DFT results

Crystal & Space group & Theory & Result \\
\hline
Fe2IrPt & P4/mmm & r²SCAN & volume-normalised absorption cross-section of a small spherical particle in water over 400–700 nm 7.8 μm²/μm³; volume-normalised absorption cross-section of a small spherical particle in water over 700–1350 nm 2.7 μm²/μm³ \\
Ba8Bi4O17 & Cm & r²SCAN & mass density 7.01 g/cm3 \\
Zr2TiRu5B2 & P4/mbm & r²SCAN & absolute value of eQV_zz/h at the titanium nucleus 4.47 MHz; maximum titanium nuclear quadrupole resonance (NQR) frequency 0.958 MHz; electric field gradient V$_{zz}$ at B 0.06 ×10²¹ V/m²; B quadrupolar asymmetry parameter η$_{Q}$ 0.70; absolute value of eQV_zz/h at the boron nucleus 0.058 MHz; maximum boron nuclear quadrupole resonance (NQR) frequency 0.031 MHz \\
Os$_{3}$ZrBa$_{4}$O$_{12}$ & R$\bar{3}$m & r²SCAN & calculated minimum direct band gap 0.44 eV; calculated band gap with SOC 0.00 eV \\